First-principles data

| formula | space group | system | method | result |
|---|---|---|---|---|
| HfNiAs | R3m | compare: structure | LDA against the same structure relaxed again | total energy in the local density approximation minus that of the lower structure in the attempt's report 69 meV per atom |
| Ti2CN | P4/nmm | - | r²SCAN | cell volume per atom 9.8 A^3/atom |
| YNi48Rh15 | P-6m2 | - | r²SCAN | maximum magnetic moment on an individual atom 0.95 μ_B; μ_0M_s 0.81 T; magnitude of the spin polarization at the Fermi level 79 %; FM stabilisation energy against the most favourable competing order 31 meV per magnetic atom |
| Mg3Ni2 | P4132 | - | r²SCAN | E_f -0.03 eV/atom |
| Li2CdCl4 | Fd-3m | - | r2SCAN+rVV10 | DOS effective mass of electrons mde 0.44 m0; hole density-of-states effective mass 9.68 m0; minimum CB to CB+1 separation ΔE_min around the CBM 0.57 eV; m*e along the lightest axis 0.45 m0; maximum directional electron effective mass 0.45 m0; energy of the lowest opposite-spin conduction state above the conduction band minimum 0.00 eV |
| Mo6N7 | P63mc | - | r²SCAN | E_f -0.46 eV/atom |
| Ir2SnAs4Te | Pnnm | (010) surface | r²SCAN | workfunction 4.85 eV |
| CrMoO4 | P-421m | - | r2SCAN+U | oxygen evolution overpotential η 0.31 V; reaction free energy of the OH* → O* step 1.54 eV; OH adsorption free energy 0.72 eV; unsigned offset of the step free energy ΔG(OH → O) from 1.6 eV 0.06 eV |